Calculated properties

LaIr3Zn2 (space group P6/mmm)
functional: DFT (r2SCAN)
bulk modulus K: 178 GPa

Mg(VO)2(PO4)2·4H2O (space group I4/m)
functional: r2SCAN+U
bulk modulus K: 80 GPa

MgV4O10·4H2O (space group P-1)
functional: r2SCAN+U
bulk modulus K: 44 GPa

C12H22Er2O23 (space group P1)
functional: r2SCAN+rVV10
bulk modulus K: 40 GPa

ZrNi2Zn3 (space group P6/mmm)
functional: DFT (r2SCAN)
bulk modulus K: 148 GPa

La2CuInSe5 (space group Cmc2_1)
functional: DFT (r2SCAN)
bulk modulus K: 70 GPa

ordered Ba0.5Sr0.5CuSb (space group P-3m1)
functional: r2SCAN+rVV10
bulk modulus K: 54 GPa

Na5GeAs3 (space group P2_1/c)
functional: DFT (r2SCAN)
bulk modulus K: 29 GPa

ScTa2C2 (space group C2/c)
functional: DFT (r2SCAN)
bulk modulus K: 203 GPa

Sr6Te5Se (space group C2/m)
functional: r2SCAN+rVV10
bulk modulus K: 38 GPa

ScZr2Ni (space group P4mm)
functional: DFT (r2SCAN)
bulk modulus K: 88 GPa

VW2Mo2 (space group R-3m)
functional: DFT (r2SCAN)
bulk modulus K: 277 GPa

YCuGa5 (space group P4/mmm)
functional: DFT (r2SCAN)
bulk modulus K: 79 GPa

C2H5Cl (space group P21/c)
functional: r2SCAN+rVV10
bulk modulus K: 9 GPa

Pt2Al3 (space group P-3m1)
functional: DFT (r2SCAN)
bulk modulus K: 169 GPa

Zr3AgC (space group Cmcm)
functional: DFT (r2SCAN)
bulk modulus K: 130 GPa

Sb8Se9S3 (space group P-1)
functional: r2SCAN+rVV10
bulk modulus K: 26 GPa

CeCr4Al8 (space group I4/mmm)
functional: DFT (r2SCAN)
bulk modulus K: 90 GPa

MgIn5S8 (space group F-43m)
functional: DFT (r2SCAN)
bulk modulus K: 67 GPa

β-niobium monohydride
functional: DFT (r2SCAN)
bulk modulus K: 189 GPa

La3Al5S12 (space group Ia-3d)
functional: DFT (r2SCAN)
bulk modulus K: 80 GPa

Ni5GeSi (space group P4/mmm)
functional: DFT (r2SCAN)
bulk modulus K: 203 GPa

TiNb2Mn (space group I4/mmm)
functional: DFT (r2SCAN)
bulk modulus K: 176 GPa

YSc2HfRh4 (space group R-3m)
functional: DFT (r2SCAN)
bulk modulus K: 145 GPa